Simulation summary

GGA-PBE predicts that HfMoCN (R3m) has an E_f of -0.74 eV/atom.